Computed values

La3N2S in No. 164, neutral missing nitrogen atom, 24 atoms per supercell, pure elements as reference by SCAN+rVV10 (remark: doubtful: it includes the strain energy of another functional's geometry) => ΔEf 4.1 eV
Pd2Au2Ag3 in No. 12, (110) surface plane, film thickness 7.3 Å by SCAN+rVV10 => WF 5.0 eV
Au3Cu in No. 221, aluminum dopant on a gold site, 1-in-24 replacement by r2SCAN+SOC (remark: doubtful: it includes the strain energy of another functional's geometry) => ΔE_sub -0.9 eV
Y2ScZr3N6 in C2/m, neutral N interstitial, 36-atom cell by DFT-r2SCAN => electronic DOS in a window of about ±0.4 eV centered on the Fermi energy 0.239 states/eV per atom
UCuGe in No. 187, (11-20) surface plane, film thickness 6.1 Å by DFT-PBEsol => surface energy γ 1.7 J/m2
Ga4Al3N3P4 in No. 8, carbon dopant on a nitrogen site (next to 4 Al), 1-in-9 replacement by DFT-r2SCAN (remark: doubtful) => net magnetic moment of the simulation cell (spin only) 0.240 μ_B, largest atomic spin magnetic moment 0.022 μ_B
Ba4AgZn in P4/mmm, Cd substituting for Zn, 1 in 4 by r2SCAN+SOC => electronic DOS in a window of about ±0.4 eV centered on the Fermi energy 0.989 states/eV per atom
ordered CdS0.5Se0.5 in No. 160 by DFT-HSE06 => a-axis length 4.251 Å, cell length c 83.42 Å
Ga5AlNP5 in No. 6, neutral missing gallium atom (site 5 of 5), 24-atom supercell by PBEsol+D3(BJ) => largest atomic spin magnetic moment 0.447 μ_B
CsCaMnCl6 in No. 5, (100) surface plane, film thickness 3.5 Å by DFT-PBEsol => IP 6.9 eV
LuSb2O4Cl in No. 123, sulfur dopant on an oxygen site, 1-in-16 replacement by DFT-r2SCAN (remark: doubtful: the cells may differ in a second way, such as a distortion that only some of them made, so their differences needn't come from the stated change) => a-axis length 3.900 Å, cell length c 8.977 Å, average distance from the impurity site to the 4 nearest atoms 2.651 Å, relative change in volume per atom 11.15 %
PdAu2Sn4 in No. 2 by MS0 => theoretical electronic band gap 0.0 eV
V2Se3 in No. 2, (110) surface plane, film thickness 8.0 Å by DFT-HSE06 (remark: not the ground state; doubtful) => largest atomic spin magnetic moment 2.399 μ_B
ScNi7 in No. 187, neutral missing nickel atom (site 2 of 3), in the scandium-rich limit, using a cell of 24 atoms by PET-OMat-S (machine-learned potential) => ΔEf 1.0 eV
tolovkite (IrSbS), (001) surface plane, film thickness 6.0 Å by DFT-PBEsol => E_vac − E_CBM 4.5 eV
CdSeO4 in Pmn21 by DFT (LDA) (remark: doubtful: it includes the strain energy of another functional's geometry) => ΔEf -1.1 eV/atom; vs lab value: CdSeO4 (phase not stated): formation enthalpy = -633 kJ/mol, or -1.093 eV/atom (single crystal, 298 K)